Computed values

- alpha-elemental tin [No. 227], (311) facet, 9.9 Å film, hydrogen-capped: DFT (r2SCAN) electron affinity (EA) 4.0 eV
- Cd2SeTe [Pmn21], (010) surface, 8.9 Å film: HSE06@PBE electron affinity (EA) 3.9 eV
- Ga2InP2Sb [No. 44], (010) facet, 8.2 Å film: hybrid DFT (HSE06) electron affinity (EA) 3.9 eV
- ZnTl2F4 [No. 139], (100) facet, 8.2 Å film: DFT-LDA electron affinity (EA) 2.8 eV
- HfS2 (hafnium(IV) sulfide) [No. 227], (001) facet, 12.8 Å film: DFT-LDA electron affinity (EA) 5.5 eV
- SnGe2 [No. 74], (001) facet, 9.0 Å film, hydrogen-capped: DFT (r2SCAN) electron affinity (EA) 3.9 eV
- CdV2Br6 [No. 12], nanosheet, 1 layer: HSE12 (remark: not the ground state) electron affinity (EA) 2.9 eV
- Ca2MgSbBi [Cmc21], (100) surface, 9.4 Å film: DFT (PBEsol) electron affinity (EA) 3.5 eV
- BiCa2F [No. 14], (001) facet, 10.3 Å film: r²SCAN+D3(BJ)-ATM electron affinity (EA) 2.3 eV
- Sc3AsTe3 [No. 11], (010) facet, 3.9 Å film: MS-PBEl electron affinity (EA) 4.1 eV
- Ca2N2I [No. 15], (010) facet, 8.1 Å film: HSEsol (remark: doubtful: this k-mesh is coarse for a metal) electron affinity (EA) 2.0 eV
- Cr3Zn2O8 [No. 12], (100) facet, 4.7 Å film: hybrid DFT (HSE06) (remark: doubtful) electron affinity (EA) 4.8 eV